Simulation summary

## RhBiSb in No. 14
rev-vdW-DF2 results
atomic volume: 23.6 Å3/atom

## Mg₃In₂₈CrN₃₂ in No. 156
r²SCAN results
static dielectric constant: 14.3

## CoNiPt₂ in No. 123
r²SCAN results
magnetization M: 0.93 μB per atom

## DyOF in No. 166, (0001)-oriented surface
r²SCAN results
surface formation energy: 0.54 J m-2

## TiAl₂ in No. 12, (401̄)-oriented surface
GGA-PBEsol results
work function: 4.41 eV

## Pa₂Ni₈CuSi in No. 47
r²SCAN results
shear modulus: 76 GPa
E: 201 GPa

## MgSc2Te4 in P-3m1
r2SCAN+rVV10 results
ρ: 5.13 g cm⁻³
atomization energy per atom: 4.18 eV atom⁻¹

## Bi5SbO8(NO3)4 in P2, (001) surface
HSE06, as a correction to r2SCAN+rVV10 results
IP_HSE06: 8.50 eV
E_vac − E_CBM (HSE06, most stable face): 5.27 eV

## La₂Pd₆Si in No. 166, (101̄4)-oriented surface
r²SCAN results
work function: 3.99 eV

## Mg₈Be₈PbSn₁₅P₃₂ in No. 82
an optimally tuned hybrid (PBE-based) results
tuned short-range exact-exchange admixture: 24.0 %
Wannier spread Ω of the orbital used for tuning: 3.39 Å²

## NbIn31Sn15SbTe16 in P1
r2SCAN+rVV10 results
theoretical electronic band gap: 0.00 eV

## ScNi₂Pt₉CuZn₃ in No. 47
r²SCAN results
formation energy from the elements: -0.54 eV atom⁻¹

## Ba₂PdI₂ in No. 164
r2SCAN+rVV10 results
atomic volume: 43.3 Å3/atom

## InGeAsS in No. 186
r2SCAN+rVV10 results
ρ: 4.86 g cm⁻³
atomization energy per atom: 3.56 eV atom⁻¹

## Sr₈PtBi₅ in No. 82
r2SCAN+rVV10 results
ρ: 6.49 g cm⁻³
E_compound − E_competing phases: 66 meV/atom
atomization energy per atom: 3.49 eV atom⁻¹
density of states at the Fermi level: 0.59 per eV per atom

## Hf₄Ta₂TlB₈Bi in No. 44
r²SCAN results
atomic volume: 13.5 Å3/atom

## Li8P2Se in Immm
HSE results
formation energy from the elements: -0.91 eV atom⁻¹

## YPd₂ in No. 227, (210)-oriented surface
r²SCAN results
surface formation energy: 1.40 J m-2

## NiAl₂Te₄ in No. 166
r2SCAN+rVV10 results
atomic volume: 28.5 Å3/atom

## Cd₃Ga₂Ge₃O₁₂ in No. 230
HSE results
theoretical minimum direct band gap: 3.77 eV
theoretical SOC-corrected band gap: 3.74 eV

## Ni₃GaTe₂ in No. 194, (0001)-oriented surface, slab: large
r²SCAN results
DFT-r2SCAN OH adsorption energy: 1.50 eV
DFT-r2SCAN OOH adsorption energy: 4.75 eV
r²SCAN relative adsorption energy ΔΔE_ads(OH − OOH): -3.24 eV

## SrGeO2 in P21/m
GGA-PBEsol results
formation energy from the elements: -2.16 eV atom⁻¹

## Ba₂Pt₂O₅ in No. 11, (011)-oriented surface, on: cation
r2SCAN+U results
ΔE_ads(CO) at a metal/metalloid cation site: -2.09 eV
ΔE_ads(H₂O) at a metal/metalloid cation site: -1.01 eV
CO adsorption energy minus H₂O adsorption energy on a metal/metalloid cation: -1.08 eV

## MgMn₄N₅ in No. 87
r²SCAN results
atomic volume: 9.2 Å3/atom